Formula  Space group  Case  Theory  Remark  Result
titanium molybdenum gallium carbide (TiMo₂GaC₂)  P6₃/mmc, hexagonal  point defect Ga_{C}⁰, 48-atom cell  r2SCAN+SOC  -  density of states within about 0.4 eV of the Fermi level 0.400 states/eV per atom
hafnium cobalt nickel silicide (Hf₃Co₂Ni₂Si₅)  Pmm2, orthorhombic  -  DFT (r2SCAN)  -  density of states within about 0.4 eV of the Fermi level 0.542 states/eV per atom
TiNi5Si  P4/mmm  Fe substituting for Ni (12-fold site), 1 in 20  DFT (PBEsol)  -  density of states within about 0.4 eV of the Fermi level 0.456 states/eV per atom
Nb3Ir  Pm-3n  Li substituting for Nb, 1 in 24  r2SCAN+rVV10  -  density of states within about 0.4 eV of the Fermi level 0.644 states/eV per atom
Ti3Sn  Pm-3m  Al substituting for Sn, 1 in 8  DFT (PBEsol)  -  density of states within about 0.4 eV of the Fermi level 1.426 states/eV per atom
Cr3Si-type trimolybdenum silicide  -  point defect W_{Si}, 1 in 8  rev-vdW-DF2  -  density of states within about 0.4 eV of the Fermi level 0.580 states/eV per atom
Mg-Sc-Ru compound MgSc₃Ru₂  P4/mmm, tetragonal  -  OFR2  -  density of states within about 0.4 eV of the Fermi level 0.579 states/eV per atom
Ba2CuO3  Immm  S substituting for O (next to 2 Cu), 1 in 15  DFT (PBEsol)  -  density of states within about 0.4 eV of the Fermi level 0.129 states/eV per atom
yttrium copper silicide (YCuSi)  P4/nmm, tetragonal  -  r2SCAN+SOC  -  density of states within about 0.4 eV of the Fermi level 0.337 states/eV per atom
Ga-Al-Sn compound Ga₆AlSn  P4/mmm, tetragonal  -  hybrid DFT (HSE06)  doubtful  density of states within about 0.4 eV of the Fermi level 0.421 states/eV per atom
lanthanum zinc germanide (La₂ZnGe)  Fm-3m, cubic  point defect V_{La}⁰, 32-atom cell  r2SCAN+D3(BJ)  doubtful: the average over energy may be far from the value at the Fermi level itself, and can even change the other way  density of states within about 0.4 eV of the Fermi level 0.657 states/eV per atom
TiRh6Al5  Cmmm  -  DFT (PBEsol)  -  density of states within about 0.4 eV of the Fermi level 0.497 states/eV per atom
Nb-Au compound Nb₃Au₂  I4/mmm, tetragonal  -  r2SCAN+rVV10  -  density of states within about 0.4 eV of the Fermi level 0.611 states/eV per atom
ordered CaPd₂Sn₀.₅Ge₁.₅  P-4m2, tetragonal  -  DFT (r2SCAN)  -  density of states within about 0.4 eV of the Fermi level 0.459 states/eV per atom
La-Ga compound LaGa₂  Fd-3m, cubic  point defect Pb_{Ga}, 3.12% Pb  DFT (r2SCAN)  -  density of states within about 0.4 eV of the Fermi level 0.488 states/eV per atom
manganese iron germanide (MnFe₆Ge)  P-6m2, hexagonal  -  DFT (r2SCAN)  -  density of states within about 0.4 eV of the Fermi level 0.647 states/eV per atom; spin polarisation near the Fermi level -48.48 %; largest spin moment on one atom 3.830 μB